Calculated properties

At the EAM (force field) level, Co2PtNi9 (P4/mmm) (remark: without LO-TO splitting) shows a highest zone-center phonon frequency of 312 cm⁻¹. At the DFT-PBEsol level, LiSn2As2 (R-3m, rhombohedral) shows a density of 5.739 g/cm³, a mean distance to the nearest neighbour of 2.714 Å, a lattice constant a of 3.987 Å, a lattice constant c of 24.85 Å and a mean distance from the Li site to its 6 nearest neighbours of 2.779 Å. According to DFT-PBEsol, In2BAlN4 (I-4, tetragonal) (-2% biaxial strain in the (001) plane) has a mean electron effective mass of 0.22 electron masses. At the r2SCAN+rVV10 level, In8TeSSe6 (P3m1, trigonal) shows a formation energy of -0.6 eV per atom. At the DFT-PBEsol level, Al3P2As (P3m1, trigonal) (+0.75% biaxial strain in the (10-10) plane) shows a lattice constant c of 9.669 Å, a density of 2.809 g/cm³, a mean distance to the nearest neighbour of 2.391 Å, a shortest distance from P to its first shell of neighbours of 2.381 Å, a longest distance from P to its first shell of neighbours of 2.396 Å and a strain normal to the (10-10) plane of -0.518 %. According to LAK, Zr3GeO8 (Pmmm, orthorhombic) (+1% uniaxial strain along [010]) has a hole mass (harmonic mean over directions) of 2.202 m_e, an energy relative to the unstrained cell of 1.221 meV/atom and a uniaxial stress, positive in tension of 3.466 GPa. At the TPSS level, CdZn2S3 (P3m1, trigonal) (-3.6% uniaxial strain along [1-100]) shows a volume of 21 Å³ per atom. At the MS2 level, RuCoAl2 (I4/mmm, tetragonal) shows a density of states within about 0.2 eV of the Fermi level of 0.305 states/eV per atom. According to DFT-PBE, Na6LiAgS4 (C2/m, monoclinic) (-1% biaxial strain in the (010) plane) has a calculated band gap of 2.5 eV. At the DFT-PBE level, YSc2GaN4 (R3m, rhombohedral) shows a mean electron effective mass of 0.34 electron masses. At the LAK level, zinc-blende cadmium sulphide shows a shear modulus (Hill average) of 14.18 GPa, a Young's modulus (Hill average) of 39.34 GPa, an elastic constant C11 of 68.56 GPa, an elastic constant C12 of 52.87 GPa and an elastic constant C44 of 21.07 GPa. Measurements on CdS (P63mc) find a shear modulus of 15 GPa and a Young's modulus of 41 GPa (polycrystal, 298 K). At the MACE-MPA-0 (machine-learned potential) level, iridium monosilicide (P213, cubic) shows a formation energy of -0.6 eV per atom. In the lab, IrSi (Pnma) shows a formation enthalpy of -133.89 kJ/mol. According to DFT (r2SCAN), 2H-niobium diselenide (P63/mmc, hexagonal) has a calculated band gap of 0.0 eV. In the lab, NbSe2 (P63/mmc) shows a band gap of 0 eV (a metal, no gap). According to DFT-PBE, indium(III) antimonide (Pmmn, orthorhombic) (-2% uniaxial strain along [010]) has a longest distance from Sb to its first shell of neighbours of 3.317 Å and a mean transverse strain of 0.674 %. At the DFT-PBE level, Y2GeSiO7 (Cm, monoclinic) (+1.5% uniaxial strain along [001]) shows a calculated band gap of 4.4 eV. At the DFT-PBEsol level, ζ′-Ag2Ga (at 3 GPa) shows a calculated band gap of 0.0 eV. According to DFT (LDA), PbSnSeTe (R3m, rhombohedral) (-3.6% biaxial strain in the (0001) plane, other dimensions held) (remark: without LO-TO splitting) has a highest zone-center phonon frequency of 138 cm⁻¹. According to SevenNet-0 (machine-learned potential), ThSn2O6 (P-31m, trigonal) has a volume of 14 Å³ per atom. At the SevenNet-0+D3(BJ) (machine-learned potential) level, Ru4Ge3Si (R3, rhombohedral) shows a shear modulus (Hill average) of 40.79 GPa, a Young's modulus (Hill average) of 112.3 GPa, an elastic constant C11 of 214.9 GPa, an elastic constant C12 of 117.9 GPa, an elastic constant C13 of 116.7 GPa and an elastic constant C33 of 241.0 GPa. At the DFT (r2SCAN) level, MoSiC2 (P-4m2) shows a density of states within about 0.2 eV of the Fermi level of 0.684 states/eV per atom and a mean Fermi velocity of 3.822 10⁵ m/s. According to DFT-PBE, half-Heusler LuAuSn has a formation energy of -0.8 eV per atom. According to DFT-PBE, HfMoN2 (P-6m2) has a volume of 11 Å³ per atom. According to DFT-PBE, zinc aluminum selenide (C2, monoclinic) has a lattice constant a of 7.962 Å, a lattice constant b of 10.98 Å, a lattice constant c of 5.630 Å, a density of 4.153 g/cm³ and a mean distance to the nearest neighbour of 2.435 Å. When ZnAl2Se4 (I-4) is measured, the density is 4.37 g/cm³ (direct experimental density, not x-ray). At the DFT-PBEsol level, breithauptite (nickel antimonide) (+2% uniaxial strain along [0001]) (remark: without LO-TO splitting) shows a highest zone-center phonon frequency of 242 cm⁻¹. At the DFT-PBEsol level, SiGe5N8 (R-3m, rhombohedral) shows a calculated band gap of 2.1 eV. At the DFT-PBEsol level, Sr3HfZr2O9 (P4/mmm, tetragonal) (-1% uniaxial strain along [001]) shows a calculated smallest direct gap of 3.581 eV. According to SevenNet-l3i5 (machine-learned potential), Pt3NiSi4 (Pmc21, orthorhombic) (-1.5% biaxial strain in the (001) plane) has a volume of 14 Å³ per atom. According to MACE-MPA-0 (machine-learned potential), orthorhombic dimolybdenum carbide (-1% biaxial strain in the (001) plane) has a volume of 12 Å³ per atom. At the PET-MAD-S 1.6 (machine-learned potential) level, ScGa2AlN4 (Pm) shows a lowest optical phonon at the zone centre (negative if imaginary) of 137.1 cm⁻¹. At the HSE06@PBE level, a two-dimensional structure of Ge2SSe shows an ionization potential of 5.0 eV. According to DFT-PBEsol, MgZnO2 (R-3m, rhombohedral) (-3% biaxial strain in the (0001) plane) has a volume of 9 Å³ per atom. According to PET-OMat-S (machine-learned potential), VWN2 (Pmm2, orthorhombic) has a formation energy of -0.8 eV per atom.